DFT results

formula & space group & system & method & remark & result \\
\hline
CaSrTi2O6 & P4mm, No. 99 & - & PBE+U & - & calculated minimum direct band gap 2.919 eV \\
Mg3CdZn2Se6 & P3m1 & +2.25% shear strain between [1-100] and [0001] & HSE06@PBE & - & calculated minimum direct band gap 2.049 eV \\
TiPtAl2 & Fm-3m, No. 225 & - & PBE & - & formation energy per atom -0.62 eV atom⁻¹ \\
Pb6MgZnSe8 & P2/m, No. 10 & - & GFN1-xTB (tight binding) & - & K0 77 GPa \\
Cd2Mg6S5Se3 & P3m1, No. 156 & (0001) in-plane biaxial strain of +1.5% & PBE0@PBE & - & calculated minimum direct band gap 3.048 eV \\
3R-MoS2 & R3m & - & GW (G0W0 from PBEsol) & - & calculated bandgap energy 1.33 eV \\
Ba4PdO6 & R-3c, No. 167 & - & LAK & doubtful & CBM effective mass 2.50 m0 \\
WMoO6 & - & free-standing 2D crystal, +1.5% uniaxial strain along the shortest lattice vector, other dimensions fixed & revTPSS & - & harmonic mean of the directional hole effective masses 1.175 m0 \\
BaSrHf2O6 & P4/mmm, No. 123 & (001) in-plane biaxial strain of -1.5% & PBEsol & - & calculated minimum direct band gap 3.734 eV \\
Sn4CuAu3 & P-3m1, No. 164 & +2% equibiaxial strain in (0001), other strain components zero & PW91 & doubtful: it includes the strain energy of another functional's geometry & E(ε) − E(0) 7.632 meV per atom \\
Ta2W2MoN5 & P3m1, No. 156 & - & TPSS & doubtful: the k-mesh, or the interpolation on it, may be too coarse & density of electronic states g(E) within roughly 0.2 eV on either side of the Fermi level 0.395 states/eV per atom \\
Mn2AsPSe6 & - & free-standing 2D crystal & PBEsol & - & mean nearest-neighbor separation 2.381 angstrom; separation of the outermost nuclei along the surface normal 3.260 angstrom; cell length a 6.332 angstrom; average Se-site bond length (first coordination sphere) 2.437 angstrom \\
SrC2N2S2 & C2/c, No. 15 & (001) in-plane biaxial strain of -1% & HSE06@PBE & - & calculated bandgap energy 5.01 eV \\
Li2BiAsF12 & P-1 & - & PBEsol & - & CBM effective mass 1.88 m0 \\
YAlGa2N4 & I-4, No. 82 & - & PBEsol & - & CBM effective mass 0.25 m0 \\
polar orthorhombic HfO2 & Pca2_1, No. 29 & +4.5% shear, axes [100] and [010] & PBEsol & - & CBM effective mass 1.76 m0 \\
W2MoS9 & Cmmm, No. 65 & pressure: 3 GPa & GFN1-xTB (tight binding) & - & calculated bandgap energy 0.00 eV \\
cassiterite (SnO2) & - & - & LDA & - & harmonic mean of the directional hole effective masses 1.400 m0 \\
Li2NbBiO6 & R3, No. 146 & - & PBEsol & - & formation energy per atom -1.86 eV atom⁻¹ \\
Ge3SiO8 & P2/m, No. 10 & ε_[001] = -0.8%, uniaxial & HSE06@PBE & - & calculated minimum direct band gap 3.702 eV \\
Ge3C & P3m1, No. 156 & +1.5% shear, axes [1-100] and [0001] & GFN1-xTB (tight binding) & - & density of electronic states g(E) within roughly 0.2 eV on either side of the Fermi level 0.112 states/eV per atom; E(ε) − E(0) 0.480 meV per atom; τ_shear 0.558 GPa \\
NbWMoS6 & Cm, No. 8 & (010) in-plane biaxial strain of -1.5% & PBE+D3(BJ) & - & cell volume per atom 17.1 A^3/atom \\
Ti2Si3C5 & P3m1, No. 156 & ε_[1-100] = +0.8%, uniaxial & HSE03 & - & calculated minimum direct band gap 1.649 eV \\
CaPd2As2 & I4/mmm, No. 139 & - & SevenNet-0 (machine-learned potential) & - & formation energy per atom -0.75 eV atom⁻¹ \\